When unstrained SiC (zincblende, F-43m) is measured, the electron mass is 0.31 m_e. Calculations on 3C-silicon carbide (F-43m) (+2.4% shear, axes [001] and [110]) with GFN1-xTB (tight binding) (remark: doubtful) yield a CBM effective mass of 0.43 mₑ.

Calculations on monoclinic SnGeSi10 (Cm) (-3% (100) biaxial strain, out-of-plane dimension fixed) with PBE (remark: doubtful) yield a CBM effective mass of 0.30 mₑ.